{"formula": "pristine tungsten (110) substrate", "case": "surface W atom (bonded to 10 W, and to Cl and W of the adsorbate; 0.1 Å above the adsorbate-free surface's top heavy atom; one of 4 alike) beside reacted WCl6 (split into Cl4W (on W) and 2 × Cl (on W)), coverage 0.88 per nm²", "xc": "r2SCAN+rVV10", "remark": "other products may be lower", "shortest bond length W-W [Å]": 2.69, "longest bond length W-W [Å]": 3.19, "bond length W-Cl (to the adsorbate) [Å]": 2.56, "bond length W-W (to the adsorbate) [Å]": 2.95}
{"formula": "Al transport along the Σ11 (113)/[1-10] symmetric tilt grain boundary in face-centred cubic Rh", "xc": "PBEsol", "remark": "the same calculation in r2SCAN missed its lab check", "migration barrier of the pair of substitutional Al and a vacancy on Rh sites (along [1-10]) [eV]": 0.94, "migration barrier of the pair of substitutional Al and a vacancy on Rh sites (along [33-2]) [eV]": 1.79, "migration barrier of the Al interstitial or interstitialcy (along [1-10]) [eV]": 2.11, "migration barrier of the Al interstitial or interstitialcy (along [33-2]) [eV]": 2.21}
{"formula": "elementary step CH₃CH(CH₃)NCHCH₃* + * → CH₃CH(CH₃)NCCH₃* + H* on Ni₂Al₃(10-11) with Al termination", "xc": "optB88-vdW//rev-vdW-DF2", "remark": "the same calculation in rev-vdW-DF2 missed its lab check", "activation barrier from the adsorbed reactant [eV]": 0.51, "energy of the transition state relative to the gas-phase reactant [eV]": -1.85}
{"formula": "amorphous indium zinc oxide with an atomic In:Zn ratio of 1:2", "case": "O atom (bonded to 1 In and 3 Zn; 3.14 Å from the defect) at an O vacancy holding one H (charge +1; as H on metal; the missing O was bonded to 5 Zn; nearest metals Zn at 1.9 Å, Zn at 2.0 Å, Zn at 2.1 Å, Zn at 2.4 Å and Zn at 2.5 Å)", "xc": "HSE06 on r2SCAN geometries", "remark": "such values missed their lab check; a learned potential made the glass", "quadrupole coupling C_Q of ¹⁷O [MHz]": 1.76}
{"formula": "rhombohedral perovskite lanthanum aluminum oxide", "case": "(Si_Al–Mg_Al) defect complex, in its lowest form at each charge", "xc": "HSE06", "remark": "not checked against measurements", "transition level above valence band (+2/+1) [eV]": 0.12}
{"formula": "WCl6 adsorbed on bare monoclinic HfO2(-111)", "case": "coverage 0.76 per nm², reacted: split into WCl5 (on Hf and O) and Cl (on Hf), 1 W-Cl bond opened", "xc": "ωB97M-V//r2SCAN+rVV10", "remark": "not checked against measurements; other products may be lower", "reactive adsorption energy from the gas (negative if exothermic) [eV]": -3.87}
{"formula": "monoclinic zirconium oxide", "sg": "#14", "case": "(Y_Zr–C_O) defect complex, charge 0, at a 3-fold site of O, C1 symmetry, local vibrational mode: the only one, mainly a stretch of O-C", "xc": "HSE06 at r2SCAN's lattice", "remark": "its lab check passed, but had no case like this", "harmonic wavenumber [cm-1]": 943}
{"formula": "reaction H2* + Cl* → HCl* + H* on Al-terminated RuAl(100) precovered with 5.6 Cl per nm²", "case": "1.07 nm² cell", "xc": "harmonic transition-state theory on RPBE//rev-vdW-DF2", "remark": "an adsorbed state may be short-lived; the search may have missed a lower arrangement of the layer", "log10 of the backward rate constant in s⁻¹ (300 °C, per site at unit coverages)": 8.0}
{"formula": "amorphous phase of Ir₂₄Ta₃₆N₄₀", "case": "melt-quenched, atoms at rest", "xc": "PBEsol + Kubo-Greenwood", "remark": "the same calculation in r2SCAN missed its lab check on glasses; the true value may be far higher, owing to localization; its elements have begun to separate, so it may depend on the cell's size; a learned potential made the glass", "residual resistivity [μΩ cm]": 377}
{"formula": "C", "sg": "Fd-3m", "case": "Al on C's site next to B on C's site, charge +1, spin 1/2, about Cs symmetry", "xc": "HSE06", "remark": "probably depends on the cell's size", "net spin on all the Al atoms [electrons]": 0.05, "net spin on all the B atoms [electrons]": 0.00, "net spin on all the C atoms [electrons]": 0.95}
{"formula": "amorphous Ga-Zn oxide (Ga:Zn = 1:2)", "case": "Ga atom (bonded to 5 O; to 4 O without the defect; 3.58 Å from the defect) at an O vacancy (charge +2; the missing O was bonded to 1 Ga and 2 Zn; nearest metals Zn at 1.7 Å, Ga at 2.6 Å, Zn at 3.1 Å, Zn at 3.2 Å and Ga at 3.3 Å)", "xc": "HSE06 on r2SCAN geometries", "remark": "such values missed their lab check; a learned potential made the glass; the sign means little, as η is near 1", "quadrupole coupling C_Q of ⁷¹Ga [MHz]": 23.7}
{"formula": "the reaction HCOOH* → COOH* + H* on Ru(0001) precovered with 1.3 dmpd per nm²", "case": "1.59 nm² cell, dmpd: 2,4-dimethylpentadienyl", "xc": "RPBE//rev-vdW-DF2", "remark": "not checked against measurements", "reaction energy (each species adsorbed separately) [eV]": -0.59}
{"formula": "transition state of the gas-phase ligand exchange Sc(Me-amd)Cp2 + Si2H6 → ScHCp2 + CH3NC(CH3)N(CH3)SiH2SiH3", "case": "singlet path, step 2 of 2; Me-amd: N,N'-dimethylacetamidinate", "xc": "ωB97X-D3(BJ)", "Sc-N distance (bond that the reaction breaks) [Å]": 2.19, "Sc-N Mayer bond order (bond that the reaction breaks)": 0.54, "Si-H distance (bond that the reaction breaks) [Å]": 1.57, "Si-H Mayer bond order (bond that the reaction breaks)": 0.55, "Sc-H distance (bond that the reaction forms) [Å]": 1.94, "Sc-H Mayer bond order (bond that the reaction forms)": 0.36}
{"formula": "cobalt disilicide (CoSi₂)", "sg": "#225", "case": "Al randomly substituted for Si, 2.9 per 100 lattice sites, or 4% of the Si sites", "xc": "r2SCAN on PBEsol geometries", "density of states at the Fermi level [states/(eV atom)]": 0.35}
{"formula": "(101)-oriented alpha-cristobalite SiO₂ with 4.9 Q3 Si-OH surface sites per nm²", "case": "band of the O-H stretch of weakly hydrogen-bonded OH bonded to Si (the lower in wavenumber of 2 such; one mode per cell) at the reacting site before the step O-SiMe3* + HfCl4 → O-HfCl3* + SiMe3Cl (earlier: SiMe3(NMe2) binds at O-H and loses NMe2 as HNMe2), 1.6 nm² cell", "xc": "rev-vdW-DF2", "mean length of the stretching bonds [Å]": 0.981}
{"formula": "gaseous Si(SiH3)2", "case": "name: bis(silyl)silicon", "xc": "binary-encounter-Bethe (BEB) theory on G0W0 levels//ωB97X-D3(BJ)", "remark": "this method missed its lab check", "peak total electron-impact ionization cross section [Å²]": 14.0}